clean W(110) surface, one impact of a neutral 25 eV Cl atom, normally incident, aimed 0.87 Å from a top-layer W atom and 0.84 Å from one 2.1 Å deep, substrate temperature 0 K, depths relative to the highest substrate atom, negative above it / r²SCAN molecular dynamics (remark: one trajectory, not a mean) / projectile nearest-neighbour distance after 0.7 fs: 3.57 Å / projectile nearest-neighbour distance after 5.9 fs: 2.96 Å / projectile nearest-neighbour distance after 11 fs: 2.36 Å / projectile nearest-neighbour distance after 16.2 fs: 1.80 Å / projectile nearest-neighbour distance after 20.7 fs: 1.53 Å / projectile nearest-neighbour distance after 24.4 fs: 1.66 Å
clean Pt(111) surface, one impact of a neutral 6.8 eV Xe atom, incidence angle 45° from the surface normal, impact parameters 0.44 and 1.89 Å to two top-layer Pt atoms, slab at 0 K, depth measured from the topmost host atom, positive inward / r²SCAN molecular dynamics (remark: one trajectory, not a mean) / projectile nearest-neighbour distance after 130.1 fs: 2.21 Å / projectile nearest-neighbour distance after 136.1 fs: 2.21 Å / projectile nearest-neighbour distance after 194.8 fs: 3.22 Å / projectile nearest-neighbour distance after 222.9 fs: 3.67 Å / projectile nearest-neighbour distance after 251 fs: 3.96 Å / projectile nearest-neighbour distance after 307.3 fs: 4.65 Å
(0001) facet of a graphite crystal, one impact of a neutral 48 eV Ar atom, incident along the normal, aimed at a point 0.1 Å from the highest C atom, on a line that passes 0.10 Å from C at the top and 1.36 Å from C at the top, slab at 0 K, depths below the host's highest atom, negative above it / r²SCAN molecular dynamics (remark: one trajectory, not a mean) / projectile nearest-neighbour distance after 39.2 fs: 2.38 Å / projectile nearest-neighbour distance after 75 fs: 2.38 Å / projectile nearest-neighbour distance after 88.9 fs: 2.74 Å / projectile nearest-neighbour distance after 102.8 fs: 2.79 Å / projectile nearest-neighbour distance after 128.6 fs: 3.54 Å / projectile nearest-neighbour distance after 140.9 fs: 3.87 Å
bare (100) face of Si with tilted dimers in p(2×2) periodicity, one impact of a neutral 25 eV H atom, normal incidence, aimed 0.1 Å from the topmost Si atom, impact parameters 0.10 Å to top-layer Si and 1.82 Å to Si lying 1.4 Å below the top, slab temperature 0 K, depth measured from the topmost host atom (negative above it) / r²SCAN molecular dynamics (remark: the pseudopotentials make the closest collision's repulsion too low; one trajectory, not a mean) / projectile nearest-neighbour distance after 5.4 fs: 1.47 Å / projectile nearest-neighbour distance after 6.4 fs: 2.15 Å / projectile nearest-neighbour distance after 7.3 fs: 2.82 Å